DFT results

SevenNet-l3i5 (machine-learned potential) predicts that the (10-10) surface of MgLaNi2As2 (P-3m1) (10.7 Å film) has a surface energy of 1.0 J/m2.
r²SCAN predicts that a thin film exposing the (11-20) face of ZnNiIrSr (≈8 Å thick, Ir → Pt substitution at the outermost Ir sites) has a workfunction of 3.7 eV.
rMS-RPBEl gives tin incorporated on the niobium sublattice in NbTi<sub>2</sub>Zr<sub>2</sub>N<sub>5</sub> (R-3m) (1/4 substitution) (remark: doubtful: it includes the strain energy of another functional's geometry) a substitution energy E<sub>sub</sub> of 5.0 eV.
r²SCAN gives the neutral aluminum self-interstitial in Al<sub>2</sub>CdS<sub>3</sub>Se (P1) (35-atom cell, chemical potentials of the pure elements) a ΔE<sub>f</sub> of 3.1 eV.
HSE gives tungsten incorporated on the molybdenum sublattice in FeMoTi<sub>6</sub> (I4/mmm) (1/4 substitution) a DOS within ~0.4 eV of E<sub>F</sub> of 0.893 states/eV per atom.
GGA-PBEsol predicts that the KGeVCl<sub>6</sub>(11-20) surface (P312) (6.5 Å thick film) has a surface energy of 0.1 J/m2.
optB88-vdW gives bismuth incorporated on the tellurium sublattice (site 2 of 3) in Ti<sub>2</sub>Zr<sub>2</sub>Se<sub>5</sub>Te<sub>3</sub> (P1) (1/9 substitution) (remark: doubtful: it includes the strain energy of another functional's geometry) a substitution energy E<sub>sub</sub> of 1.5 eV.
HSE predicts that a neutral In vacancy (site 1 of 2) in In3GaSb4 (P-4m2) (32-atom cell) has a calculated occupied-unoccupied gap of 0.000 eV.
TASK predicts that LiRbBr<sub>2</sub> (Immm) has an electron band mass of 0.42 mₑ.
SG4 predicts that silicon incorporated on the tin sublattice in chalcopyrite zinc tin diarsenide (1/8 substitution) has a substitution energy E<sub>sub</sub> of 0.1 eV.
GGA-PBEsol gives a thin film exposing the (10-10) face of NiTi<sub>6</sub>As<sub>2</sub> (thickness: approx. 12 Å, indexing: ordered cell) a net magnetization of 0.2 μB per atom.
vdW-DF3-opt2 predicts that the Mo<sub>6</sub>Nb<sub>5</sub>Ti(001) surface (Immm) (13.5 Å thick film) (remark: doubtful: it includes the strain energy of another functional's geometry) has a surface energy of 2.8 J/m2.
vdW-DF2 predicts that Sc4IrCuAuIn (P2/m) (remark: doubtful: it includes the strain energy of another functional's geometry) has an E<sub>f</sub> of -0.6 eV/atom.
SevenNet-0 (machine-learned potential) gives Sn2BiSbSe5 (Cm) a lowest Γ-point phonon frequency excluding acoustic modes (imaginary reported as negative) of -54.56 cm^-1.
r²SCAN+SOC gives InZnLa<sub>6</sub> (I4/mmm) (remark: doubtful: it includes the strain energy of another functional's geometry) an E<sub>f</sub> of -0.2 eV/atom.
r²SCAN+rVV10 predicts that GaAlNiY (Cmc2<sub>1</sub>) has an atomic volume of 17 Å³/atom.
HSE predicts that a neutral Te vacancy (site 1 of 5) in Hg3Zn2Te5 (Cm) (30-atom cell) has a calculated maximum gap around the Fermi energy of 0.705 eV and a calculated occupied-unoccupied gap of 0.705 eV.
PET-MAD-S 1.6 (machine-learned potential) gives HgCd<sub>2</sub>SSe<sub>2</sub> (Cmc2<sub>1</sub>) an atomic volume of 28 Å³/atom.
GGA-PBEsol predicts that the neutral aluminum self-interstitial in AlGa<sub>7</sub>As<sub>7</sub>Sb (R3m) (48-atom cell, chemical potentials of the pure elements) has a ΔE<sub>f</sub> of 1.8 eV.
PBEsol+DMFT gives FeZn3 (I4/mmm) a calculated bandgap energy of 0.0 eV.
r²SCAN+D3(BJ) gives the dilithium tungstate-IV(100) surface (9.8 Å thick film) a surface energy of 0.6 J/m2.
r²SCAN+SOC predicts that Tl substituting for In in TiAl3-type Pd3In (I4/mmm) (1 in 8) (remark: doubtful: it includes the strain energy of another functional's geometry) has a substitution energy E<sub>sub</sub> of 1.0 eV.
AM05 predicts that the RhCrAs(10-10) surface (P-62m) (16.6 Å thick film) (remark: not the ground state) has a net magnetization of 1.2 μB per atom.
HISS gives copper incorporated on the gold sublattice (next to 11 Au and 1 Ir) in Au<sub>8</sub>Ir (I4/mmm) (with 4.17% copper) a DOS within ~0.4 eV of E<sub>F</sub> of 0.366 states/eV per atom.